DFT results

Calculations on monoclinic Ag-Au-Sn compound AgAu3Sn in C2/c with r²SCAN (remark: without LO-TO splitting) yield an ω_max(Γ) of 132 cm-1.

With GGA-PBEsol, we obtain for tetragonal Zr4TiC4 (zirconium titanium carbide) in I4/m (remark: without LO-TO splitting) an ω_max(Γ) of 657 cm-1.

With PET-OMat-S (machine-learned potential), we obtain for rhombohedral In3GaBSb5 in R3m (remark: without LO-TO splitting) an ω_max(Γ) of 511 cm-1.

With PET-OMat-S (machine-learned potential), we obtain for trigonal VRu2WN4 (vanadium ruthenium tungsten nitride) in P3m1 (remark: without LO-TO splitting) an ω_max(Γ) of 613 cm-1.